Calculations on Fm-3m Cu(110) on Imma Zn2SnO4(100) [spinel (110)] with r2SCAN+rVV10 (remark: this method failed a lab check: work of separation) yield a work of separation per unit area of 1.74 J m-2.
Calculations on PtCoO2(0001) deposited on FeNi(101) with r2SCAN+rVV10 yield a work of separation per unit area of 5.98 J m-2, a shortest interfacial contact distance of 2.37 angstrom and a work function of PtCoO2 minus that of FeNi of -0.00458 eV.
With r2SCAN+rVV10, we obtain for YMg(100) deposited on TiN(100) a work of separation per unit area of 1.79 J m-2, a shortest interfacial contact distance of 2.36 angstrom and a work function of YMg minus that of TiN of 0.217 eV.
With r2SCAN+rVV10, we obtain for Ta2Si(112) deposited on Pd3Sn(111) a work of separation per unit area of 3.64 J m-2, a shortest interfacial contact distance of 2.39 angstrom and a work function of Ta2Si minus that of Pd3Sn of -0.556 eV.
With r2SCAN+rVV10, we obtain for Ni(100) deposited on W2B(001) a work of separation per unit area of 6.51 J m-2, a shortest interfacial contact distance of 2.10 angstrom and a work function of Ni minus that of W2B of -0.0796 eV.
With r2SCAN+rVV10, we obtain for Mg2Sn(110) deposited on SnO2(110) a work of separation per unit area of 2.09 J m-2, a shortest interfacial contact distance of 2.04 angstrom and an interfacial dipole energy of -1.35 eV.
Calculations on Ag(110) deposited on HfS3(001) with r2SCAN+rVV10 (remark: this method failed a lab check: work of separation) yield a work of separation per unit area of 0.906 J m-2.
With r2SCAN+rVV10, we obtain for FePd(101) deposited on Mg2Ge(111) (remark: this method failed a lab check: work of separation) a work of separation per unit area of 1.76 J m-2.